DFT results

formula; symmetry; experiment; method; result
tantalum cobalt germanide (TaCo4Ge5); P4/mmm, #123; -; HSE06 hybrid DFT; net spin moment 0.42 μB per atom
chromium(III) telluride (Cr2Te3); R-3, #148; Cr2Te3 (P-31c): density = 7 g/cm³; DFT (PBEsol); "density ρ 6.823 g/cc; average nearest-neighbor distance 2.683 angstrom; a-axis length 6.768 angstrom; lattice constant c 17.92 angstrom; mean first-shell distance at the Cr site 2.756 angstrom"